Computed values

r2SCAN gives CrAl3 intermetallic in I4/mmm, No. 139 an elastic constant (C11) of 186 GPa, an elastic constant (C12) of 68.3 GPa, an elastic constant (C13) of 43.1 GPa, an elastic constant (C33) of 234 GPa, an elastic constant (C44) of 97.9 GPa and an elastic constant (C66) of 115 GPa. r2SCAN gives ordered Sc2Sn0.5Ge0.5C in P-6m2, No. 187 a plasma frequency of 4.76 eV, a rms Fermi velocity of 8.50 ×10⁵ m/s, a resistivity times mean free path of 20.4 ×10⁻¹⁶ Ω m², a lowest plasma frequency of 0.62 eV, a highest plasma frequency of 5.82 eV and a resistivity times mean free path along best axis of 13.7 ×10⁻¹⁶ Ω m². r2SCAN gives VPt5Ge (vanadium platinum germanide) in P4/mmm, No. 123 a nearest neighbours (Pt–Ge) of 2.53 Å, a nearest neighbours (Pt–Pt) of 2.75 Å and a nearest neighbours (V–Pt) of 2.75 Å. r2SCAN gives SrPd2InSi (strontium palladium indium silicide) in P4/nmm, No. 129 an electrons per atom (filled shells, Si 3p) of 3.0 and a band centre from the Fermi level (filled shells, Si 3p) of -3.26 eV. r2SCAN+rVV10 gives ordered Sn3PSe1.5S0.5 in C2/m, No. 12 a states at the Fermi level of 0.36 per eV per atom. r2SCAN predicts that LaRhGeF in P4/nmm, No. 129 (remark: metallic, and in good metals electrons carry most of the heat) has a bulk over shear modulus of 1.96, a longitudinal sound speed of 4.95 km/s, a transverse sound speed of 2.73 km/s, a mean sound speed of 3.04 km/s, a Debye temperature of 345 K and a minimum lattice thermal conductivity of 0.84 W/(m K). r2SCAN+rVV10 gives K6CaCl8 (potassium calcium chloride) in Fm-3m, No. 225 an electron density of states mass of 0.48 m_e, an effective density of conduction states at 300 K of 8.3e+18 per cm³, a distance to the next conduction band of 0.88 eV, a hole mass of 7.5 m_e, a hole density of states mass of 11 m_e and an effective density of valence states at 300 K of 9.6e+20 per cm³. r2SCAN gives La2Rh4CuGa3 intermetallic in P-4m2, No. 115 a nearest neighbours (Rh–Ga) of 2.47 Å, a nearest neighbours (Rh–Cu) of 2.52 Å and a nearest neighbours (La–Rh) of 3.26 Å. r2SCAN predicts that Sc3Rh4Cu intermetallic in R-3m, No. 166 (remark: metallic, and in good metals electrons carry most of the heat) has a bulk over shear modulus of 3.01, a longitudinal sound speed of 5.27 km/s, a transverse sound speed of 2.53 km/s, a mean sound speed of 2.84 km/s, a Debye temperature of 340 K and a minimum lattice thermal conductivity of 0.93 W/(m K). r2SCAN predicts that URuSb2 (uranium ruthenium antimonide) in P4/nmm, No. 129 has a states at Fermi level with spin-orbit coupling of 0.72 per eV per atom. r2SCAN+rVV10 gives C14H20O6 in P-1, No. 2 a formation energy of -0.40 eV/atom. r2SCAN gives HfZrTiIn intermetallic in P4/nmm, No. 129 a quadrupole coupling size (Zr) of 36.1 MHz, a highest NQR line (Zr) of 10.8 MHz, a field gradient Vzz (Ti) of 0.99 ×10²¹ V/m², a field gradient's asymmetry (Ti) of 0.10, a quadrupole coupling size (Ti) of 5.90 MHz and a highest NQR line (Ti) of 1.26 MHz. r2SCAN gives Ta3Mn2 intermetallic in P4/mmm, No. 123 an elastic constant (C11) of 451 GPa, an elastic constant (C12) of 126 GPa, an elastic constant (C13) of 156 GPa, an elastic constant (C33) of 393 GPa, an elastic constant (C44) of 101 GPa and an elastic constant (C66) of 86.2 GPa. r2SCAN predicts that BaPdSn6 in P4/mmm has a mean Bader basin volume (Ba) of 30.7 Å³, a mean Bader basin volume (Pd) of 21.7 Å³ and a mean Bader basin volume (Sn) of 30.1 Å³. r2SCAN predicts that Hf2NiAl8 intermetallic in P4/mmm, No. 123 has a bulk modulus of 117 GPa. r2SCAN predicts that ZnTi(BO3)2 in P21/c, No. 14 has a mean electron effective mass of 9.30 m_e.